Calculated properties

cleavage of the Cd–Se bond by H$_{3}$PO$_{4}$ in water for the Cd(OH)(H$_{2}$O)$_{2}$-SeH cluster model of CdSe, 3 more waters included explicitly, 1 mol dm⁻³ etchant, proceeds directly with no adduct
functional: LC-ωPBE-D3(BJ)/SMD//B3LYP-D4
remark: this method missed its lab check; the metal has fewer neighbors than in many solids, so may react far more easily than its film; the metal may hold too few waters; ωB97M-V's barriers on metals are below measured ones
largest free energy barrier at 25 °C measured from the reactants or any preceding on- or off-pathway minimum: 47.7 kJ mol⁻¹
log₁₀(k$_{TST}$/s⁻¹) per bond (25 °C, [etchant] = 1 M): 4.4

Si–N bond-breaking reaction between OH⁻ and Si(NH$_{2}$)$_{2}$-NH in the Si3N4 model ring Si(NH$_{2}$)$_{2}$NH(SiH$_{2}$NH)$_{3}$ under aqueous conditions, 1 M etchant, 3 more waters treated explicitly, associative channel
functional: r²SCAN-D4/SMD//B3LYP-D4
remark: this method missed its lab check; ωB97M-V's Si-N barriers are far below those from measured etch rates
Gibbs energy of activation at 25 °C taken as the largest increase from the reactants or any preceding minimum: 62.7 kJ mol⁻¹
log₁₀(k$_{TST}$/s⁻¹) per bond (25 °C, [etchant] = 1 M): 1.8

rupture of the Si-N bond of Si(NH$_{2}$)$_{2}$(OH)-NH$_{2}$ (cluster model of silicon nitride) in aqueous solution by the anion HO$_{2}$⁻ with its O-O bond kept, 1 M etchant, 3 more waters treated explicitly, associative channel
functional: ωB97M-V/C-PCM//B3LYP-D4
remark: this method missed its lab check; ωB97M-V's Si-N barriers are far below those from measured etch rates
Gibbs energy of activation at 25 °C taken as the largest increase from the reactants or any preceding minimum: 40.6 kJ mol⁻¹
log₁₀(k$_{TST}$/s⁻¹) per bond (25 °C, [etchant] = 1 M): 5.7

Si–O bond-breaking reaction of the SiO$_{2}$ model cluster Si(OSiH$_{3}$)(OH)F-OSiH$_{3}$ with HF and HCl in water, associative mechanism, 3 additional explicit waters, preformed etchant complex at 1 mol/L
functional: r²SCAN-D4/SMD//B3LYP-D4
remark: this method missed its lab check
Gibbs energy of activation at 25 °C taken as the largest increase from the reactants or any preceding minimum: 48.4 kJ mol⁻¹
log10 of the pseudo-first-order Eyring rate constant per bond in s⁻¹ at 25 °C and 1 mol/L preassociated etchant: 4.3

the aqueous cleavage of the Al-N bond of AlCl2(H2O)-NHAl(OH)2(H2O) (a cluster model of AlN) by H3PO4, 3 further explicit waters, etchant at 1 mol/L, a path on which the metal first binds the new group
functional: r²SCAN-D4/SMD//B3LYP-D4
remark: this method missed its lab check; the metal has fewer neighbors than in many solids, so may react far more easily than its film; the metal may hold too few waters; ωB97M-V's barriers on metals are below measured ones; forms with a further bridge, which can be much lower, were left out
Gibbs energy of activation at 25 °C taken as the largest increase from the reactants or any preceding minimum: 52.2 kJ mol⁻¹
log₁₀(k$_{TST}$/s⁻¹) per bond (25 °C, [etchant] = 1 M): 3.7

wet-chemical oxidation of the Ge-H bond in GeH$_{3}$-H with an aqueous H$_{2}$SO$_{5}$ solution, 1 mol dm⁻³ preassociated etchant, 3 further water molecules treated explicitly, oxidation in one elementary step
functional: PBE0-D3(BJ)/SMD//B3LYP-D4
remark: this method missed its lab check; B3LYP-D4 and ωB97M-V disagree, so the saddle may be misplaced; ωB97M-V's barriers for Ge and SiGe are far above those from measured etch rates
Gibbs energy of activation at 25 °C taken as the largest increase from the reactants or any preceding minimum: 96.9 kJ mol⁻¹
log10 of the pseudo-first-order Eyring rate constant per bond in s⁻¹ at 25 °C and 1 mol/L preassociated etchant: -4.2

aqueous-phase scission of the silicon–oxygen bond in SiF$_{3}$-OSiH$_{3}$ (a molecular model for SiO$_{2}$) by the OH⁻ ion, A-type (associative) path, +1 explicit H2O, 1 M etchant
functional: LC-ωPBE-D3(BJ)/SMD//B3LYP-D4
remark: this method missed its lab check; with so few waters the barrier may be far off
Gibbs energy of activation at 25 °C taken as the largest increase from the reactants or any preceding minimum: 89.8 kJ mol⁻¹
log₁₀(k$_{TST}$/s⁻¹) per bond (25 °C, [etchant] = 1 M): -2.9

aqueous cleavage of the Si-N bond of Si(OSi(OH)3)(OH)2-NHSiH3 (a cluster model of nitride with silica on it) by H2F3⁻, 1 M etchant, 3 more waters treated explicitly, associative channel
functional: ωB97M-V/C-PCM//B3LYP-D4
remark: this method missed its lab check; ωB97M-V's Si-N barriers are far below those from measured etch rates
Gibbs energy of activation at 25 °C taken as the largest increase from the reactants or any preceding minimum: 40.6 kJ mol⁻¹
log₁₀(k$_{TST}$/s⁻¹) per bond (25 °C, [etchant] = 1 M): 5.7

cleavage of the Ga–O bond by H$_{3}$PO$_{4}$ in water for the GaF$_{2}$(H$_{2}$O)-OGa(OH)$_{2}$(H$_{2}$O) cluster model of Ga$_{2}$O$_{3}$, 3 additional explicit water molecules, 1 M etchant, pathway in which the metal first binds the incoming group
functional: ωB97M-V/C-PCM//B3LYP-D4
remark: this method missed its lab check; the metal has fewer neighbors than in many solids, so may react far more easily than its film; the metal may hold too few waters; ωB97M-V's barriers on metals are below measured ones; forms with a further bridge, which can be much lower, were left out
Gibbs energy of activation at 25 °C taken as the largest increase from the reactants or any preceding minimum: 32.7 kJ mol⁻¹
log₁₀(k$_{TST}$/s⁻¹) per bond (25 °C, [etchant] = 1 M): 7.1

cleavage by HF jointly with H$_{3}$O⁺ in water of the Si-O bond linking Si(OH)$_{3}$ and OSi(CH$_{3}$)$_{3}$ in a cluster model of a silylated oxide or low-k film, associative mechanism, 3 additional explicit waters, preformed etchant complex at 1 mol/L
functional: ωB97M-V/SMD//B3LYP-D4
remark: this method missed its lab check
Gibbs energy of activation at 25 °C taken as the largest increase from the reactants or any preceding minimum: 65.0 kJ mol⁻¹
log10 of the pseudo-first-order Eyring rate constant per bond in s⁻¹ at 25 °C and 1 mol/L preassociated etchant: 1.4

the aqueous cleavage of the Si-N bond of Si(SiH3)3-NHSiH3 (a cluster model of silicon-rich nitride) by water, 3 further explicit waters, in pure water, an alternative to the lowest path found, direct path with no adduct
functional: r²SCAN-D4/SMD//B3LYP-D4
remark: this method missed its lab check; ωB97M-V's Si-N barriers are far below those from measured etch rates
Gibbs energy of activation at 25 °C taken as the largest increase from the reactants or any preceding minimum: 87.6 kJ mol⁻¹

cleavage of the Si–O bond by H$_{3}$PO$_{4}$ in water for the Si(OH)$_{3}$-OSi(OH)$_{3}$ cluster model of SiO$_{2}$, 4 additional explicit waters, etchant concentration 1 mol/L, associative mechanism, alternative to the lowest-energy path located
functional: ωB97M-V/SMD//B3LYP-D4
remark: this method missed its lab check
Gibbs energy of activation at 25 °C taken as the largest increase from the reactants or any preceding minimum: 75.7 kJ mol⁻¹

aqueous cleavage of the Si-Sb bond of Si(OH)3-SbH2 (a cluster model of antimony-doped silicon) by water, associative pathway in pure water, 3 extra explicit H2O
functional: ωB97M-V/C-PCM//B3LYP-D4
remark: this method missed its lab check
Gibbs energy of activation at 25 °C taken as the largest increase from the reactants or any preceding minimum: 58.6 kJ mol⁻¹
log10 k (Eyring, per bond, k in s⁻¹, 25 °C, pure water): 2.5

the aqueous cleavage of the Si-P bond of Si(OH)3-PH2 (a cluster model of phosphorus-doped silicon) by HF2⁻, 3 further explicit waters, etchant at 1 mol/L, an alternative to the lowest path found, associative path
functional: PBE0-D3(BJ)/SMD//B3LYP-D4
remark: this method missed its lab check
Gibbs energy of activation at 25 °C taken as the largest increase from the reactants or any preceding minimum: 52.6 kJ mol⁻¹

wet-etch reaction in which aqueous HF$_{2}$⁻ breaks the Si-Si bond of silicon modeled as a SiH$_{2}$(SiH$_{3}$)-SiH$_{3}$ cluster, 1 M etchant, 2 more waters treated explicitly, associative channel
functional: LC-ωPBE-D3(BJ)/SMD//B3LYP-D4
remark: this method missed its lab check
Gibbs energy of activation at 25 °C taken as the largest increase from the reactants or any preceding minimum: 115.4 kJ mol⁻¹
log₁₀(k$_{TST}$/s⁻¹) per bond (25 °C, [etchant] = 1 M): -7.4

Si-Si bond oxidation in an aqueous medium with ClO⁻ as the oxidant (silicon represented by a SiH$_{2}$F-SiH$_{3}$ cluster), with 3 extra water molecules treated explicitly, 1 mol L⁻¹ etchant, oxidation via a multistep mechanism
functional: ωB97M-V/SMD//B3LYP-D4
remark: this method missed its lab check; rough, as its top isn't a saddle; only the oxidant's O transfer was searched, and its Cl transfer may be much faster
Gibbs energy of activation at 25 °C taken as the largest increase from the reactants or any preceding minimum: 40.7 kJ mol⁻¹
log₁₀(k$_{TST}$/s⁻¹) per bond (25 °C, [etchant] = 1 M): 5.7
log10 k$_{Eyring}$ (second order, per bond, k in L mol⁻¹ s⁻¹, dilute limit, 25 °C): 5.7

aqueous B(OH)F-OSi(OH)$_{3}$ + H2O reaction with H$_{3}$PO$_{4}$ assistance (B-O cleavage, borosilicate glass cluster model), associative pathway, second alternative to the lowest one located, 3 additional explicit waters, etchant concentration 1 mol/L
functional: ωB97M-V/C-PCM//B3LYP-D4
remark: this method missed its lab check
Gibbs energy of activation at 25 °C taken as the largest increase from the reactants or any preceding minimum: 66.8 kJ mol⁻¹

NH$_{4}$⁺-assisted hydrolysis of the Si-O bond in Si(OSiH$_{3}$)$_{3}$-OH, a cluster model of SiO$_{2}$, in aqueous solution, 1 M etchant, 3 more waters treated explicitly, associative channel
functional: LC-ωPBE-D3(BJ)/SMD//B3LYP-D4
remark: this method missed its lab check
Gibbs energy of activation at 25 °C taken as the largest increase from the reactants or any preceding minimum: 88.4 kJ mol⁻¹
log₁₀(k$_{TST}$/s⁻¹) per bond (25 °C, [etchant] = 1 M): -2.7

hydrolysis of the Si–F bond in Si(SiH$_{3}$)$_{3}$–F (a cluster model of halogen-etched silicon) in aqueous solution, 1 further explicit water, in pure water, an alternative to the lowest path found, associative path
functional: LC-ωPBE-D3(BJ)/SMD//B3LYP-D4
remark: this method missed its lab check
Gibbs energy of activation at 25 °C taken as the largest increase from the reactants or any preceding minimum: 110.8 kJ mol⁻¹

hydrolytic Nb–N bond cleavage with H3O⁺ in acidic aqueous solution (oxidised niobium nitride surface modelled as a NbO(OH)2-NHNbO(OH)2 cluster), 3 more waters included explicitly, 1 mol dm⁻³ etchant, proceeds by hydrolysis
functional: LC-ωPBE-D3(BJ)/SMD//B3LYP-D4
remark: this method missed its lab check; the metal has fewer neighbors than in many solids, so may react far more easily than its film; the metal may hold too few waters; ωB97M-V's barriers on metals are below measured ones; forms with a further bridge, which can be much lower, were left out
Gibbs energy of activation at 25 °C taken as the largest increase from the reactants or any preceding minimum: 26.7 kJ mol⁻¹
log₁₀(k$_{TST}$/s⁻¹) per bond (25 °C, [etchant] = 1 M): 8.1

Si–C bond-breaking reaction of SiF$_{3}$-CH$_{2}$Si(OH)$_{3}$ (a cluster modeling SiC or SiCO) with OH⁻ in water, 3 additional explicit waters, etchant concentration 1 mol/L, associative mechanism, alternative to the lowest-energy path located
functional: ωB97M-V/SMD//B3LYP-D4
remark: this method missed its lab check
Gibbs energy of activation at 25 °C taken as the largest increase from the reactants or any preceding minimum: 142.2 kJ mol⁻¹

cleavage of the Y–O bond by H$_{3}$PO$_{4}$ in water for the YF$_{2}$(H$_{2}$O)-OY(OH)$_{2}$(H$_{2}$O) cluster model of Y$_{2}$O$_{3}$, 3 additional explicit water molecules, 1 M etchant, pathway in which the metal first binds the incoming group
functional: ωB97M-V/C-PCM//B3LYP-D4
remark: this method missed its lab check; rough, as its top isn't a saddle; the metal has fewer neighbors than in many solids, so may react far more easily than its film; the metal may hold too few waters; ωB97M-V's barriers on metals are below measured ones; forms with a further bridge, which can be much lower, were left out
Gibbs energy of activation at 25 °C taken as the largest increase from the reactants or any preceding minimum: 63.6 kJ mol⁻¹
log₁₀(k$_{TST}$/s⁻¹) per bond (25 °C, [etchant] = 1 M): 1.6

the aqueous cleavage of the Si-O bond of Si(OH)3-OSO2OH (a cluster model of SiO2 in sulfuric acid) by OH⁻ with N(CH3)4⁺, 3 further explicit waters, etchant at 1 mol/L, its parts already together, an alternative to the lowest path found, associative path
functional: LC-ωPBE-D3(BJ)/SMD//B3LYP-D4
remark: this method missed its lab check
Gibbs energy of activation at 25 °C taken as the largest increase from the reactants or any preceding minimum: 44.9 kJ mol⁻¹

the aqueous cleavage of the Si-Ge bond of SiH2(GeH3)-GeH3 (a cluster model of SiGe) by HF, 6 further explicit waters, etchant at 1 mol/L, associative path
functional: r²SCAN-D4/SMD//B3LYP-D4
remark: this method missed its lab check; rough, as its top isn't a saddle; ωB97M-V's barriers for Ge and SiGe are far above those from measured etch rates
Gibbs energy of activation at 25 °C taken as the largest increase from the reactants or any preceding minimum: 90.8 kJ mol⁻¹
log₁₀(k$_{TST}$/s⁻¹) per bond (25 °C, [etchant] = 1 M): -3.1